Calculated properties

## substrate-free alpha-Al2O3 film (R-3c corundum) with (11-20) orientation and 6 layers of cations, indexed in a 4.8 × 4.8 × 13.0 Å basis, double-sided HCl adsorption, 2 per side per 36 Å² cell
r2SCAN+rVV10 results
remark: not checked against measurements
average nearest-neighbour bond length in cation plane 1 counted inwards from the surface (mean of upper and lower faces): 1.918 angstrom
average nearest-neighbour bond length in cation plane 2 counted inwards from the surface (mean of upper and lower faces): 1.897 angstrom
average nearest-neighbour bond length in cation plane 3 counted inwards from the surface (mean of upper and lower faces): 1.899 angstrom

## amorphous oxide of indium, gallium and zinc, metal atomic ratio 3:1:2
r²SCAN results
remark: a learned potential made the glass; not checked against measurements
⟨me*⟩: 0.213 mₑ

## antipolar orthorhombic Pbca HfO2, epitaxially strained to the (111) plane of the polar phase at +2% biaxial strain, in its own lowest-energy orientation
HSE06 on r2SCAN+rVV10 geometries results
remark: not checked against measurements
calculated energy gap: 5.9 eV

## Mg-substituted ZnO in the zinc blende structure, with a Mg cation site fraction of 41.7%, σ = 0, single SQS configuration, Zn28Mg20O48
r2SCAN+rVV10 results
remark: not checked against measurements
unit-cell edge length a: 4.542 angstrom